monoclinic SnNbF6 [C2/m, no. 12]
functional: r2SCAN
conduction-band effective mass: 6.80 m0

orthorhombic BaGd2NiO5 [Immm, no. 71]
functional: r²SCAN+U
conduction-band effective mass: 0.86 m0

BiCrO3 [Pnma]
functional: r²SCAN+U
conduction-band effective mass: 0.67 m0

Zn3OF4 [Cc]
functional: r2SCAN
conduction-band effective mass: 0.39 m0

La2PdO2 [I4/mmm]
functional: r2SCAN
conduction-band effective mass: 0.64 m0

trigonal Tl2Pt3SnS6 [P-3m1, no. 164]
functional: r2SCAN
conduction-band effective mass: 0.41 m0

triclinic TlAg2MoCl8 [P-1, no. 2]
functional: r²SCAN+U+rVV10
conduction-band effective mass: 2.30 m0

trigonal Co2PaO6 [P-31m, no. 162]
functional: r²SCAN+U
conduction-band effective mass: 12.00 m0

C5H7AgO2 [P21/c]
functional: r²SCAN+rVV10
conduction-band effective mass: 3.80 m0

NaMg3(HAsO4)2(AsO4) [C2/c]
functional: r2SCAN
conduction-band effective mass: 0.45 m0

trigonal Rb3Br2Cl [P-3m1, no. 164]
functional: r²SCAN+rVV10
conduction-band effective mass: 0.40 m0

rhombohedral SrBiMnFeO6 [R3, no. 146]
functional: r²SCAN+U
conduction-band effective mass: 0.81 m0

Al(NH3)2I3 [C2/m]
functional: r²SCAN+rVV10
conduction-band effective mass: 0.43 m0

RbSe3S [P-1]
functional: r²SCAN+rVV10
conduction-band effective mass: 0.70 m0

cubic Cd2TiO4 [Fd-3m, no. 227]
functional: r2SCAN
conduction-band effective mass: 0.67 m0

orthorhombic Ni(O2)2F2 [Pca2_1, no. 29]
functional: r²SCAN+rVV10
conduction-band effective mass: 28.00 m0